Calculated properties

Vanadium at the tin position in stannite SnZnCu₂Se₄ (on 1 of 4 sublattice sites) was studied in PET-OMat-S (machine-learned potential), where its substitution energy equals -0.1 eV.

The (110) facet of NbP in I4₁md (slab thickness = 4.7 Å) was studied in rev-vdW-DF2 (remark: doubtful: it includes the strain energy of another functional's geometry), where its surface energy σ equals 2.3 J/m^2.

Within PET-MAD-S 1.6 (machine-learned potential), bismuth at the tellurium position in HfWS₂Te₂ in P-6m2 (on 1 of 8 sublattice sites) (remark: doubtful: it includes the strain energy of another functional's geometry) is found to have a substitution energy of 1.2 eV.

Within LDA, a sheet of Sn3ZnO4 in Pmm2 (2 layers) is found to have a calculated smallest direct gap of 1.743 eV.

Within r2SCAN+rVV10, Ru₄NbTaSc₂Si₄ in Pm is found to have an electronic density of states near the Fermi level (within about 0.4 eV) of 0.463 states/eV per atom.

Aluminum at the tin position in SnNaP in P6₃mc (on 1 of 8 sublattice sites) was studied in r2SCAN, where its substitution energy equals 0.2 eV.

Within LDA, V6BiSb3 in R3m is found to have an atomic volume of 17 Å³/atom.

NaLaZn4P4 in P2/m was studied in PBEsol, where its mean bond length at the Zn site for 4-fold coordination equals 2.437 angstrom.

Within SevenNet-0 (machine-learned potential), cobalt at the silicon position (next to 4 Sn) in Si₃GeSn₂ in Imm2 (on 1 of 15 sublattice sites) is found to have a substitution energy of 1.3 eV.

A sheet of HfSn2Te3S2Se was studied in PBEsol (remark: doubtful: it includes the strain energy of another functional's geometry), where its mixing energy relative to isostructural HfSn₂S₅Se and HfSn₂Te₅Se sheets equals 15.63 meV atom⁻¹.

Within LDA, the (001) facet of MgSiO₃ in C2/m (slab thickness = 22.1 Å) is found to have an electron affinity (EA) of 3.6 eV.

The (10-11) facet of TiO₂ in P3₂21 (slab thickness = 3.9 Å) was studied in LDA, where its calculated smallest direct gap equals 3.427 eV. As measured, bulk TiO2 (anatase, I41/amd) has a smallest direct gap of 3.5 eV.

Within rSCAN, theta-Ga₂Cu is found to have a calculated energy gap of 0.0 eV.

The (100) surface of β-AlGaO3 in C2/m (5.9 Å film) was studied in PBEsol, where its E_vac − E_VBM equals 6.9 eV.

The (001) facet of FeSb₂ in Pnnm (slab thickness = 7.8 Å) was studied in PBEsol (remark: doubtful), where its workfunction equals 4.4 eV.

The (100) facet of PbGeSSe in Pmn2₁ (slab thickness = 6.0 Å) was studied in PET-OMAD-S (machine-learned potential) (remark: doubtful: the cell's symmetry or starting geometry may have kept it from a lower structure), where its surface energy σ equals 0.5 J/m^2.

Within PBE, NbTaC₂ in R-3m is found to have a unit cell dimension a of 3.168 angstrom, a lattice parameter c of 15.54 angstrom, a mass density of 10.99 g cm⁻³, a mean nearest-neighbor separation of 2.236 angstrom and a shortest interatomic distance d_min of 2.231 angstrom.

Within r2SCAN, zinc-blende SiGe in F-43m is found to have an enthalpy of formation of 0.0 eV/atom.

ZnCdSSe in Pm was studied in PBE, where its atomic volume equals 25 Å³/atom.

Within r2SCAN+rVV10, the (11-20) facet of Zn₂MgTe₃ in P3m1 (slab thickness = 6.7 Å) is found to have a surface energy σ of 0.4 J/m^2.

The (100) facet of Zr₄CAs₄ in I4/mmm (slab thickness = 7.0 Å) was studied in PBEsol, where its workfunction equals 4.2 eV.

Within PBEsol, a (010) slab of SnGeO₄ (thickness: approx. 7 Å, indexing: ordered cell) is found to have a unit cell dimension a of 4.911 angstrom, a unit-cell edge length b of 4.927 angstrom, a mean nearest-neighbor separation of 1.883 angstrom and an out-of-plane distance between the outermost atoms of 6.630 angstrom.

A sheet of BiSbSe2Te in R3m (1 layer) was studied in r2SCAN+rVV10, where its cleaving energy equals 0.3 J/m^2.

Within PBE, O substituting for C in TiMoC in P3m1 (25% O) is found to have an electronic density of states near the Fermi level (within about 0.4 eV) of 0.501 states/eV per atom.